Computed values

Al4P3Sb (space group R3m, no. 160), neutral Al antisite on the P site (Al_P) (site 2 of 3), periodic cell with 32 atoms by PBEsol (remark: doubtful: the moment doesn't fit the electron count, so bands are partly filled on this k-mesh) => net μ_spin per cell 1.084 μ_B, maximum site-projected spin moment 0.096 μ_B
Cd2MgZnS3Te (space group Pm, no. 6), Tl dopant on a Cd site (Tl_Cd) (next to 3 S and 1 Te), substituted fraction x = 1/8 by HSE06+D3(BJ) => calculated energy gap between occupied and unoccupied states 0.393 eV, net μ_spin per cell 1 μ_B, maximum site-projected spin moment 0.177 μ_B
fcc LaH3, (110) slab, 9.8 Å slab by PET-OMAD-S (machine-learned potential) => specific surface energy -0.3 J/m^2
AgW (space group Pm-3m, no. 221) by revPBE => volume per atom 17 Å^3/atom
V2HfTa2C5 (space group Imm2, no. 44), (010) slab, 6.6 Å slab by MACE-MPA-0 (machine-learned potential) => specific surface energy 1.9 J/m^2
HfZrO4 (space group Cmmm, no. 65), (010) slab, 13.8 Å slab by HSE06@PBE => calculated band gap Eg 5.4 eV
In4Sb2AsP (space group P-42m, no. 111) by PET-OMat-S+D3(BJ) (machine-learned potential) => bulk modulus 49 GPa
TaNbP2 (space group Imm2, no. 44) by PBEsol => volume per atom 16 Å^3/atom